Calculated properties

Task: estimate the r2SCAN+rVV10 result for the reaction AlCl3(g) → AlCl2* + Cl* (dissociative adsorption) at two bonded surface atoms (bare Ge and bare Ge) on otherwise H-covered Ge(110) (1.36 nm² cell).
Answer: bond distance of the new Al-Ge bond in the product state 2.44 angstrom and bond distance of the new Cl-Ge bond in the product state 2.22 angstrom

Task: estimate the DFT (r2SCAN) result for Pt at the Mo(110)/TiN(001) coincidence interface (solute coverage 1 atom per 0.84 nm², 12:10 coincidence cell, 26.2° rotation, TiN strained -1.9% and -4.1%) (remark: not checked against measurements; an idealized interface, with no sites tried inside the TiN; the fracture surfaces are metastable).
Answer: surface segregation energy, substitutional solute in bulk Mo to the TiN fracture surface, negative if bound 1.30 eV

Task: estimate the DFT (r2SCAN) result for interstitial C near the interface of amorphous HfO2 on amorphous InGaZn4O7 (1.1 Å into the amorphous InGaZn4O7 from interface 2, bonded to 3 O at charge +4, bonded to 1 In + 2 O at charge 0) (remark: one site in one model; one charge is only metastable; includes a wider rearrangement of the stack; the defect moves or rebonds away from this site; not converged with the cell's size; its depth differs with its charge; the same calculation in HSE06 missed its lab check).
Answer: defect level (+2/+1) above EV of a-InGaZn4O7 3.23 eV

Q: What does DFT (r2SCAN) give for an O atom (of a hydroxyl; neighbours Zn at 1.97 Å (which has 4 O), Zn at 2.00 Å (4 O), Zn at 2.05 Å (4 O); H at 1.017 Å; 1.02 Å from the defect) at two interstitial H from a split H2 (charge 0; as one H on metal and a hydroxyl; the metals nearest to either H are Zn at 1.6 Å, Zn at 2.3 Å, Zn at 2.4 Å, Zn at 2.4 Å and Zn at 2.6 Å) in a-In-Zn-O (cation ratio In:Zn = 1:3) (remark: such values missed their lab check; a learned potential made the glass)?
A: The ¹⁷O quadrupolar coupling constant C_Q is -3.11 MHz and the quadrupolar asymmetry parameter ηQ is 0.40.

Q: What does finite-field PBEsol give for those unreacted O-H bonds that were held in place (16 per cell) around the step Ru(chd)(CO)3 → Ru(chd)(CO)2* + CO (chd = 1,3-cyclohexadiene) on OH-terminated α-Al2O3(0001) with 15.3 bridging OH nm⁻² (cell area 1.4 nm²) (remark: not checked against measurements; the product may have lower forms; each bond is taken as a local mode)?
A: The ΣI_IR of their stretches (after the step, E ∥ surface normal) is 75 km/mol.

Q: What does HSE06 ΔSCF give for a Si atom (bonded to 1 F at 1.58 Å, 2 O at 1.64 to 1.66 Å and 1 N at 1.76 Å; bonded to the added F; 2.4 Å into the amorphous Si4O5N2 from the interface) at an O vacancy with added F (charge -1; 2.1 Å into the amorphous Si4O5N2 from the interface) in a stack of Si4O5N2/Si(001) (remark: atoms' shifts narrowly missed their lab check; one small model of the interface; the frozen core made Si's shifts 12% too large in test molecules)?
A: The EB(Si 2p, with defect) − EB(Si 2p, same atom without defect) is -0.07 eV.

Task: estimate the hybrid DFT (HSE06) result for the S-H pair (S_As–H_i) in GaAs (gallium monoarsenide) (charge +1, spin 1/2, about C3v symmetry, nucleus: As with 4 Ga at 2.42 to 2.46 Å, 3.64 Å from the atom with the most spin, mean of 3 alike) (remark: this charge is never the stable one; the isotropic part lacks core polarization; in a test radical the isotropic part was over 25% off the all-electron value).
Answer: ⁷⁵As hyperfine principal component A1 (ordered by increasing magnitude) 9.57 MHz, intermediate-magnitude principal value of the ⁷⁵As hyperfine tensor 9.97 MHz and ⁷⁵As principal hyperfine coupling constant of largest magnitude 12.5 MHz

Task: estimate the rev-vdW-DF2 on r2SCAN+rVV10 geometries result for one Br atom on suspended 1H-WS2 monolayer with a closest-spaced top–bottom pair of S vacancies (remark: barely checked against measurements).
Answer: adsorption energy at the most favorable site (isolated-atom reference, positive if exothermic) 2.62 eV, deepest-site energy referenced to half the gas-phase Br2 energy, negative if favorable -1.38 eV and deepest-site energy referenced to an adatom on the defect-free sheet -1.81 eV

Q: What does HSE06-D3(BJ) on r2SCAN+rVV10 geometries give for a SnSSe monolayer on a GaSe monolayer in AbbA BcA stacking, with SnSSe ordered Se-Sn-S from the bottom (anion positions in capital letters, lowest plane first, strained to remove the lattice mismatch) (remark: not checked against measurements)?
A: The Δφ (electrostatic potential in vacuum, above minus below) is -355.9 mV.

Task: estimate the r2SCAN+rVV10 result for polar orthorhombic (Pca21) ZrO2 with Ba on 6.25% of the cation sites and Ta on 12.5% of the cation sites (zero external stress, random alloy modelled by one Zr26Ta4Ba2O64 SQS).
Answer: effective CN of Ta 6.5, average bond length of Ta 2.042 angstrom, effective CN of Zr 6.6, average bond length of Zr 2.146 angstrom, effective CN of Ba 6.8 and average bond length of Ba 2.515 angstrom

Task: estimate the result of a mean-field microkinetic model on r2SCAN+rVV10//rev-vdW-DF2 (worse than guessing on published processes) for thermal ALD of CoAl on Al/Co-terminated CoAl(110) from Co(EtCp)2, then Al(CH3)3, then H2 (doses: 10 Pa for 2 s then 100 Pa for 10 s then 100 Pa for 10 s, with 5 s purges) (remark: this model missed its lab check; the model has no sink for the precursor's carbon, so any that stays limits growth; the slab's lower magnetic state isn't used; no growth of CoAl; that may be false, as this functional puts deposition too far uphill).
Answer: net GPC (Co, 100 °C) 0.00 atoms/nm²

Task: estimate the DFT (r2SCAN) result for rutile GeO2 (P42/mnm) doped with Mo on 2.08% of the Ge sites (7.5×10²⁰ cm⁻³) (periodically repeated neutral dopants, lattice constants fixed at the undoped r2SCAN values) (remark: not checked against measurements).
Answer: average linear lattice strain if the cell were allowed to relax 0.170 %, lattice strain Δc/c₀ at zero stress 0.258 %, basal-plane strain upon cell relaxation 0.126 %, (Δa/a)/N_dopant 2.28 Å3 and calculated Eg(strained) − Eg(unstrained) for the dopant-induced lattice strain alone -0.077 eV

Q: What does rev-vdW-DF2 give for N2H4 adsorbed on Rh(211) precovered with 5.6 Cl per nm² (1.07 nm² cell) (remark: this method missed its lab check on clean surfaces)?
A: The binding energy to the surface (negative if bound) is -1.85 eV and the weakening of adsorption relative to the clean surface (positive if weaker) is -0.07 eV.

Q: What does r2SCAN+rVV10 give for the reaction O-Ti(NEtMe)3* + H2O → O-Ti(NEtMe)2(OH)* + HNEtMe (co-reactant's ligand exchange; following O-H* + Ti(NEtMe)4 → O-Ti(NEtMe)3* + HNEtMe; the grafted Ti is bonded to one O of the surface) on anatase TiO2(001) with a terminal hydroxyl coverage of 4.7 OH/nm² (1.28 nm² surface cell) (remark: the saddle covers only a later part of the step; the starting surface has a lower form)?
A: The transition-state interatomic distance of the Ti–O bond made in the reaction is 2.06 angstrom, the transition-state interatomic distance of the H–O bond made in the reaction is 1.23 angstrom, the transition-state interatomic distance of the H–N bond made in the reaction is 1.02 angstrom, the transition-state interatomic distance of the O–H bond broken in the reaction, smaller of two values is 1.17 angstrom, the R(O-H) in the transition-state geometry, longer of the two bonds broken is 3.15 angstrom and the TS bond length of the Ti–N bond that is cleaved is 2.27 angstrom.

Task: estimate the binary-encounter-Bethe (BEB) theory on G0W0 levels//ωB97X-D3(BJ) result for gaseous Ru(EtCp) (name: (ethylcyclopentadienyl)ruthenium) (remark: not checked against measurements).
Answer: rate coefficient for ionization by electron impact (Maxwell–Boltzmann distribution, k_BT_e = 2 eV) 3.3e-15 m³/s, rate coefficient for ionization by electron impact (Maxwell–Boltzmann distribution, k_BT_e = 3 eV) 1.5e-14 m³/s, rate coefficient for ionization by electron impact (Maxwell–Boltzmann distribution, k_BT_e = 5 eV) 6.2e-14 m³/s and rate coefficient for ionization by electron impact (Maxwell–Boltzmann distribution, k_BT_e = 10 eV) 2.4e-13 m³/s

Q: What does B3LYP-D4/C-PCM give for the second intermediate in the aqueous cleavage of the Si-N bond of Si(OSiH3)(NH2)2-NHSiH3 (a cluster model of silicon oxynitride) by F⁻ with NH4⁺ (3 further explicit waters, etchant at 1 mol/L, its parts already together, associative path; at this point: adduct)?
A: The Si–N distance to the leaving group is 2.026 angstrom, the length of the new Si-F bond is 1.716 angstrom and the angle subtended at the central atom by the added group and the leaving group is 178 deg.

Task: estimate the r2SCAN on r2SCAN+rVV10 geometries result for the reaction Ta-N + H2 → Ta-H + H-N of one molecule with one Ta-N bond in a-Ta3N5 (for one 2.2 Å bond chosen for a low-energy transition state, attacked Ta bonded to 6 N, leaving N bonded to 4 Ta at 96°, 98° and 160° to that bond) (remark: the same calculation in r2SCAN+rVV10 missed its lab check on reaction energies; a learned potential made the glass; other bonds change too; the search is unsure in glasses with a metal; the attacked bond doesn't fully break).
Answer: E(product) − E(empty glass) − E(free molecule) 0.04 eV

Q: What does DFT (PBEsol) give for zincblende AlN with 2.08% of the anion sites occupied by As (fully relaxed Al48N47As supercell) (remark: not checked against measurements)?
A: The energy relative to the wurtzite phase is 41.7 meV per formula unit.

Task: estimate the TASK on r2SCAN geometries result for ZnO (P63mc) with Mn on 1.39% of the Zn sites (5.9×10²⁰ cm⁻³) (periodic array of neutral dopants, at the undoped r2SCAN lattice, no spin-orbit coupling) (remark: not checked against measurements; other states lie between the host-like edges).
Answer: calculated bandgap shift upon doping, measured between the host-like band edges 0.053 eV

Task: estimate the HSE06 ΔSCF on r2SCAN geometries result for an In atom (neighbours O at 2.14, 2.18, 2.19, 2.41 and 2.43 Å; H at 1.78 Å; nearest metal Ga at 3.20 Å; 1.78 Å from the defect) at an O vacancy holding one H (charge -1; as H on metal; the missing O was bonded to 1 In, 1 Ga and 1 Zn; nearest metals Zn at 1.7 Å, In at 2.0 Å, Ga at 2.6 Å, Ga at 3.4 Å and Ga at 3.6 Å) in amorphous InGaZnO4 quenched at 3 K/ps (remark: not checked against measurements; a learned potential made the glass; metals trap two of the electrons, and in HSE06 such forms are almost never as stable as charge +1; without the cell's charged background, about 0.2 eV higher per unit of positive charge).
Answer: XPS chemical shift ΔEb of the In 3d level relative to its mean in the defect-free film 0.23 eV

Task: estimate the DD-r2SCAN result for the Ca-Zn pair (Ca_Ga–Zn_Ga) in β-gallium sesquioxide (most stable geometry for each charge state) (remark: the supercell may bias an open shell's anisotropy; not checked against measurements).
Answer: strain derivative of the defect formation energy, dE_f/dε, for biaxial tension in the (001) plane, q = -1, EF at the VBM -323 meV/% and strain sensitivity of the charged-state formation energy at the VBM, q = -1, uniaxial tensile stress along [100], signed per unit tensile strain -72 meV/%

Q: What does harmonic transition-state theory on optB88-vdW//rev-vdW-DF2 give for the reaction Mo(CH2CHCH2)Cp(CO)2* → Mo(CH2CCH2)Cp(CO)2* + H* on Mo(321) precovered with 1.8 CH2CHCH2 per nm² (1.67 nm² cell) (remark: the same calculation in rev-vdW-DF2 missed its lab check on clean surfaces' barriers; the layer rearranges into a higher form than its reference, and a lower one may exist; the search may have missed a lower arrangement of the layer; may be too fast, as any rise to the separated fragments isn't counted)?
A: The log10 of the unblocked reaction probability per gas-surface encounter at 300 °C (no blocking by the layer) is 0.0.

Task: estimate the rev-vdW-DF2 result for the reaction Co(acac)3* → Co(CH3C(O)CHC(CH2)O)(acac)2* + H* on Si-terminated CoSi2(111) precovered with 6.1 H per nm² (1.49 nm² cell, acac: acetylacetonate) (remark: this method missed its lab check on clean surfaces' barriers; any barrier to entering the layer is left out).
Answer: transition-state energy referenced to the vapour-phase reactant 0.28 eV

Q: What does HSE06 on r2SCAN geometries give for a Zn atom (bonded to 4 O; 3.70 Å from the defect) at interstitial H (charge -1; as a hydroxyl; nearest metals Zn at 2.4 Å, Zn at 2.4 Å, In at 2.6 Å, In at 2.7 Å and Ga at 3.1 Å) in amorphous multicomponent oxide with In, Ga and Zn cations in a mole ratio of 5:1:6 (remark: such values missed their lab check; a learned potential made the glass; it may ionize in a larger cell; metals trap two of the electrons, and in HSE06 such forms are almost never as stable as charge +1)?
A: The ⁶⁷Zn quadrupolar coupling constant C_Q is 18.8 MHz.

Q: What does r2SCAN on r2SCAN+rVV10 geometries give for a surface O atom (bonded to 2 Hf, and to Hf of the adsorbate; 0.7 Å below the adsorbate-free surface's top heavy atom) beside the adsorbed product of the step O-H* + O-Hf(OtBu)3* → (O)2Hf(OtBu)2* + tBuOH (earlier: Hf(OtBu)4 binds at O-H and loses OtBu as tBuOH) on hydroxylated monoclinic HfO2 (-111) facet with 2.3 terminal OH and 2.3 μ-OH groups per nm² (adsorbed at a surface density of 0.76 × 10¹⁴ per cm²) (remark: the product may have lower forms)?
A: The O Bader charge (ground state) is -1.30 e and the final-state Bader charge of O, including the core-hole charge is -0.79 e.

Task: estimate the DD-r2SCAN result for the P-S pair (P_Si–S_O) in alpha-quartz silicon(IV) oxide (most stable geometry for each charge state) (remark: the pair may not be bound; not checked against measurements).
Answer: (+1/+2) defect level above the top of the valence band 1.67 eV, pressure coefficient of ε(+2/+1) − EV 58 meV/GPa and shift per unit pressure of the (+2/+1) trap depth measured from the conduction band edge, EC − ET 71 meV/GPa

Q: What does CCSD(T) with a fixed core hole on r2SCAN+rVV10 geometries give for a C atom (bonded to 2 H, N and C) of gaseous ethylmethylamine (HNEtMe) (single molecule in vacuum)?
A: The C 1s binding energy shift relative to C bonded to 4 H in gas-phase CH4 is 0.46 eV.

Q: What does r2SCAN+rVV10 give for a single Pt adatom on monolayer h-BN under 3% of biaxial tension?
A: The shortest interatomic distance to N at the equilibrium adsorption site (lowest in energy) is 1.99 angstrom, the height above the topmost atom of the clean surface at the most stable adsorption site is 1.99 angstrom, the net Bader charge at the lowest-energy adsorption site is -0.09 e and the size of the adatom's Hirshfeld spin moment at its lowest-energy binding site is 0.00 μ_B.

Task: estimate the r2SCAN ΔSCF on r2SCAN+rVV10 geometries result for a Cl atom (bonded to Si; one of 4 alike) of intact adsorbed Si2Cl6 on uncovered (111) face of aluminum (adsorbed at a surface density of 0.91 × 10¹⁴ per cm²) (remark: not checked against measurements; partly dissociated, with a bond stretched by over 18%; at best metastable, as a reacted form is lower; a charge-transfer final state, so the main line may lie higher).
Answer: Cl 2p3/2 binding energy shift relative to Cl bonded to Si in gas-phase Si2Cl6 (work function of the adsorbate-free surface added) -2.42 eV and electronic relaxation part of the work-function-corrected chlorine 2p3/2 XPS shift vs. Cl attached to Si in Si2Cl6 vapour (Φ of the adsorbate-free surface added) -1.59 eV

Q: What does DFT (PBEsol) give for Ca,Ta co-doped antipolar orthorhombic Pbca HfO2 with 6.25% Ca and 12.5% Ta on the cation sites (zero external stress, random alloy modelled by one Hf26Ta4Ca2O64 SQS) (remark: not checked against measurements)?
A: The shortest pseudocubic lattice parameter is 4.991 angstrom, the length of the middle pseudocubic axis is 5.052 angstrom and the longest pseudocubic axis is 5.219 angstrom.

Task: estimate the DFT (r2SCAN) result for the Σ67 (337)[1-10] symmetric tilt grain boundary in rock-salt MgO (remark: not checked against measurements).
Answer: Griffith work of fracture to the crystal's plain, relaxed surfaces 4.34 J m⁻² and ideal brittle fracture energy of the perfect lattice on the GB planes 6.93 J m⁻²

Q: What does r2SCAN-D4//ωB97X-D3(BJ) give for the prereaction complex for the insertion SiCl(CH3)3(g) + GeH2(g) → CH3GeH2SiCl(CH3)CH3(g) (spin-zero state) (remark: not checked against measurements)?
A: The enthalpy relative to the separated reactants at 298 K is -49.9 kJ/mol.